According to RPBE//rev-vdW-DF2, the loss of one H atom from adsorbed CH3C(O)CC(CH2)O to the Mo(110) surface, leaving CH3C(O)CC(CH)O* and H* has an activation energy from the adsorbed reactant of 0.99 eV. At the RPBE//rev-vdW-DF2 level, H loss from C2H5* to give C2H4* and H* on the Si-terminated (10-11) facet of hexagonal-phase MoSi2 (remark: the surface itself rearranges) shows an activation energy from the adsorbed reactant of 1.59 eV. At the optB88-vdW//rev-vdW-DF2 level, the conversion of an adsorbed C5 ring to adsorbed CCCCC on Ru(10-15) (ring-C5: a ring of bare carbon atoms) (remark: the same calculation in rev-vdW-DF2 missed its lab check) shows an activation energy from the adsorbed reactant of 0.19 eV. According to r2SCAN+rVV10//rev-vdW-DF2, the loss of one H atom from adsorbed RhH(PF3)3 to the Rh(111) surface, leaving Rh(PF3)3* and H* (remark: the same calculation in rev-vdW-DF2 missed its lab check; the slab's lower magnetic state isn't used) has an activation energy from the adsorbed reactant of 0.00 eV. According to r2SCAN+rVV10//rev-vdW-DF2, Ir(cyclo-CCHCHCHCH)(C2H4)2* → Ir(C2H4)2* + cyclo-CCHCHCHCH* on Ir(211) (remark: the same calculation in rev-vdW-DF2 missed its lab check; the barrier may be too low, as DFT didn't follow the whole path) has an activation energy from the adsorbed reactant of 0.68 eV. At the rev-vdW-DF2 level, the loss of one H atom from adsorbed CH2COH to the Ni(111) surface, leaving CHCOH* and H* (remark: this method missed its lab check; the saddle is mainly another motion than the bond's breaking) shows an activation energy from the adsorbed reactant of 0.22 eV. At the optB88-vdW//rev-vdW-DF2 level, the reaction TaF5* → TaF4* + F* on Si-terminated TaSi2(10-12) (remark: the same calculation in rev-vdW-DF2 missed its lab check; the barrier may be too low, as DFT didn't follow the whole path) shows an activation energy from the adsorbed reactant of 0.45 eV and a TS energy vs. gas-phase reactant of -0.41 eV. According to rev-vdW-DF2, the formation of MoO(NH)* and Cl* from MoO(NH)Cl* on the Mo/N-terminated β-Mo2N(001) slab (remark: this method missed its lab check; the program warned about an electronic state) has an activation energy from the adsorbed reactant of 0.33 eV. According to rev-vdW-DF2, dissociation of adsorbed Al(CH3)Cl into Al(CH3)* and Cl* on Al-terminated RuAl(100) (remark: this method missed its lab check) has an activation energy from the adsorbed reactant of 0.58 eV. At the rev-vdW-DF2 level, cyclo[C(CH2CH3)(SiI2)CHCHCHCH]* to cyclo[C(CH2CH3)(SiI)CHCHCHCH]* + I* over Ni-terminated δ-Ni2Si(100) (axes b < a < c) (remark: this method missed its lab check) shows an activation energy from the adsorbed reactant of 0.18 eV. According to optB88-vdW//rev-vdW-DF2, the reaction CH3C(C)NC(CH3)NC(CH2)CH2* → CH3C(N)NC(CH2)CH2* + CH3CC* on Cu(111) (remark: the same calculation in rev-vdW-DF2 missed its lab check) has an activation energy from the adsorbed reactant of 0.97 eV.